Calculated properties

formula	system	functional	remark	thermochemical threshold Eth(0 K) [eV]
gas-phase dissociative ionization e⁻ + ZnCl(Me-amd) → Zn(Me-amd)⁺ + Cl + 2 e⁻	Me-amd: N,N'-dimethylacetamidinato	ωB97M-V//ωB97X-D3(BJ)	not checked against measurements	11.23
gas-phase dissociative ionization e⁻ + PO(OMe)2 → PO(OMe) + OCH3⁺ (rearranged) + 2 e⁻	-	ωB97M-V//ωB97X-D3(BJ)	not checked against measurements	8.88
reaction SiFCl2I(g) + e⁻ → SiFCl2(g) + I⁻(g)	-	B2GP-PLYP-D3(BJ)//ωB97X-D3(BJ)	not checked against measurements	0.26
the gas-phase ion-pair formation e⁻ + HfCl3(OEt) → HfCl3⁻ + OEt⁺ (rearranged) + e⁻	-	PBE0-D3(BJ)//ωB97X-D3(BJ)	not checked against measurements	10.39
gas-phase ion-pair formation e⁻ + ZnEt(NMe2) → ZnEt⁺ + NMe2⁻ + e⁻	-	CCSD(T)//ωB97X-D3(BJ)	not checked against measurements	9.58
gas-phase ion-pair dissociation e⁻ + CoCl2(C2H4) → CoCl(C2H4)⁺ + Cl⁻ + e⁻	-	PBE0-D3(BJ)//ωB97X-D3(BJ)	not checked against measurements	7.63
capture of a free electron by vapor-phase AlCl2(OH) with dissociation to AlCl2⁻ + OH	-	CCSD(T)//ωB97X-D3(BJ)	not checked against measurements	3.13
the gas-phase ion-pair formation e⁻ + H3PO4 → PO(OH)2⁺ + OH⁻ + e⁻	parent molecule: phosphoric acid	r2SCAN-D4//ωB97X-D3(BJ)	not checked against measurements	11.45
gas-phase ion-pair formation e⁻ + InHMe → InMe⁺ + H⁻ + e⁻	-	ωB97M-V//ωB97X-D3(BJ)	not checked against measurements	8.05
gas-phase ion-pair dissociation e⁻ + ZrOCl → ZrCl⁺ + O⁻ + e⁻	-	r2SCAN-D4//ωB97X-D3(BJ)	not checked against measurements	13.00
dissociative electron attachment to gas-phase SnF(NH2) forming NH2⁻ and SnF	-	r2SCAN-D4//ωB97X-D3(BJ)	not checked against measurements	2.71
process ZnH(SH)(g) + e⁻ → Zn(SH)(g) + H⁺(g) + 2e⁻	-	ωB97M-V//ωB97X-D3(BJ)	not checked against measurements	16.82
gas-phase dissociative electron attachment e⁻ + MoO(OEt) → Mo(OEt) + O⁻	-	PBE0-D3(BJ)//ωB97X-D3(BJ)	not checked against measurements	5.14
the gas-phase dissociative ionization e⁻ + WF3(OH) → WF3⁺ + OH + 2 e⁻	-	r2SCAN-D4//ωB97X-D3(BJ)	not checked against measurements; a ground state's spin is unsure	12.88
the gas-phase dissociative electron attachment e⁻ + AsOCl → AsO⁻ + Cl	-	PBE0-D3(BJ)//ωB97X-D3(BJ)	not checked against measurements	2.07
process SF4Br(g) + e⁻ → SF4(g) + Br⁺(g) + 2e⁻	-	PBE0-D3(BJ)//ωB97X-D3(BJ)	not checked against measurements; a species has a lower, rearranged form; the neutral has a lower form	11.23
gas-phase dissociative electron attachment e⁻ + Pd(hfac)2 → Pd(hfac) + hfac⁻	hfac: hexafluoroacetylacetonato	B2GP-PLYP-D3(BJ)//ωB97X-D3(BJ)	not checked against measurements	-0.50
process TiH3(g) + e⁻ → TiH2(g) + H⁺(g) + 2e⁻	-	B2GP-PLYP-D3(BJ)//ωB97X-D3(BJ)	not checked against measurements	16.04
gas-phase ion-pair dissociation e⁻ + Mo(O)HCl → Mo(O)H⁺ + Cl⁻ + e⁻	-	B2GP-PLYP-D3(BJ)//ωB97X-D3(BJ)	not checked against measurements	9.00
ScBr(NH2)⁺ + Br + 2e⁻ channel in electron ionization of gaseous ScBr2(NH2)	-	CCSD(T)//ωB97X-D3(BJ)	not checked against measurements	11.17
gas-phase dissociative electron attachment e⁻ + AuMe2(PMe3) → AuMe(PMe3) + CH3⁻	-	PBE0-D3(BJ)//ωB97X-D3(BJ)	not checked against measurements	0.31
capture of a free electron by vapor-phase NbO(NH2)3 with dissociation to NbO(NH2)2⁻ + NH2	-	CCSD(T)//ωB97X-D3(BJ)	not checked against measurements; some of this molecule's thresholds have a large triples correction; a structure keeps a stray imaginary mode	3.27
gas-phase ion-pair dissociation e⁻ + YCl3(AsH3) → YCl2(AsH3)⁺ + Cl⁻ + e⁻	-	CCSD(T)//ωB97X-D3(BJ)	not checked against measurements	7.82
gas-phase ion-pair dissociation e⁻ + GaHI → GaH⁺ + I⁻ + e⁻	-	ωB97M-V//ωB97X-D3(BJ)	not checked against measurements	7.10